Calculated properties

compound & system & functional & remark & Arrhenius activation energy referenced to the adsorbed state at 250 °C [eV] & log k (base 10, k in s⁻¹) for the surface reaction from the adsorbed state at 250 °C & log10 of the reverse rate constant in s⁻¹ at 250 °C & log10 γ (γ = reaction probability per collision) at 250 °C \\
\hline
amorphous SiO$_{2}$ with 4.1 OH per 100 Å² of surface & reaction O-H* + Ru(dmbd)(CO)3 → O-Ru(CO)3(dmbd·H)* (Ru(dmbd)(CO)3 = tricarbonyl(2,3-dimethylbutadiene)ruthenium) at a full inhibitor layer of (dimethylamino)trimethylsilane (bound by SiMe3(NMe2) + H* → SiC3H9* + C2H7N; 2.8 per nm²), 1.45 nm² slab cell, gas phase at 10 Pa & transition-state theory on rev-vdW-DF2//r2SCAN+rVV10 & not checked against measurements; a higher saddle may lie on the way; one patch of a glass that a learned potential made; the slab has a lower form; with estimated vibrations & 3.76 & -25.2 & -3.1 & -39.8 \\